Computed values

GGA-PBEsol predicts that the TiNbAlC (10-10) surface (P-3m1) (10.6 Å slab) has an E_surf of 3.0 J/m². GGA-PBE gives Pb substituting for Al in wurtzite AlN (P63mc) (under -1.5% of biaxial strain in the (0001) plane, 1 in 18) a cell parameter a of 3.082 Å, a c-axis length of 5.175 Å, a doped-site bond distance d_avg, averaged over the 4 nearest neighbours of 2.234 Å and a ΔV_atom/V_atom of 2.358 %. r2SCAN meta-GGA predicts that the TlVO3 (0 1 0) surface (Pbcm) (21.9 Å slab) has a VBM depth below vacuum of 7.2 eV. HSE06@PBE gives neutral P on the Ga site in ordered Al0.75Ga0.25P (P-43m) (32-atom host supercell) a calculated maximum gap around the Fermi energy of 1.068 eV and a calculated energy gap between occupied and unoccupied states of 0.578 eV. revPBE gives ordered AlP0.8As0.2 (I-4) a direction-averaged hole mass mh (harmonic mean) of 0.334 m_e. PET-OMat-S (machine-learned potential) gives the neutral Si vacancy (next to 3 Mo, 5 Si and 2 W) in W2MoSi6 (Fmmm) (relative to the pure elements, supercell of 27 atoms) a defect formation energy of 2.2 eV. GW (G0W0 from PBE) gives Li3Cl2Br (Immm) a calculated Eg of 8.0 eV. SevenNet-0 (machine-learned potential) predicts that the TiAg (1 0 0) surface (P4/nmm) (4.3 Å slab) has an E_surf of 1.4 J/m².